formula, symmetry, case, functional, remark, result
tin titanium oxide Sn₂TiO₄, "P4₂/mbc, No. 135", "As at the Ti position (As_Ti), 1/4 substitution", GGA-PBEsol, -, substitution energy 6.53 eV
Ti3RuPd4, P4/mmm, "Pt substituting for Pd (next to 8 Pd, 1 Ru and 5 Ti), 1 in 16", r²SCAN, -, substitution energy -0.56 eV
GaIn₂P₂Sb (1 0 0) surface, "I4̄m2, No. 119", 4.2 Å slab, SCAN+rVV10, -, ionization potential 4.63 eV
SnZn₂Si₂O₈, "C2/m, No. 12", "neutral Si vacancy (V_Si), 26-atom supercell", PBEsol+D3(BJ), -, net spin moment of the cell 3.982 μB; largest spin moment on one atom 0.805 μB
titanium molybdenum sulfide TiMoS₄, "Cm, No. 8", "2D slab, 1-layer slab", LDA, -, electron affinity 6.23 eV
Zr₂N₂O, "C2/m, No. 12", -, GGA-PBEsol, -, volume 13.7 Å³ per atom
intermetallic KGa (0 1 0) surface, "Pnma, No. 62", 8.9 Å slab, GGA-PBEsol, doubtful, density of states within about 0.2 eV of the Fermi level 0.560 states/eV per atom
Ta2WVS8, Pmm2, "Cl substituting for S (next to 1 Ta and 2 V), 1 in 16", r²SCAN+D3(BJ)-ATM, -, density of states within about 0.4 eV of the Fermi level 0.348 states/eV per atom; spin polarisation near the Fermi level -29.85 %; net spin moment of the cell 3.071 μB; largest spin moment on one atom 1.157 μB
LiNbO3-type ZnTiO3, R3c, "Sn substituting for Ti, 1 in 8", r²SCAN+rVV10, -, substitution energy 4.51 eV
ordered In₀.₅Ga₀.₅As₀.₂₅Sb₀.₇₅, "P3m1, No. 156", -, r²SCAN, -, volume 30.5 Å³ per atom
lead chloride PbCl₃, "Fm3̄m, No. 225", -, r²SCAN, -, formation energy -0.91 eV per atom
lanthanum palladium germanide LaPd₄Ge₂, "P4₂/mnm, No. 136", "Sn at the Ge position (Sn_Ge), 1/8 substitution", r²SCAN, -, density of states within about 0.4 eV of the Fermi level 0.522 states/eV per atom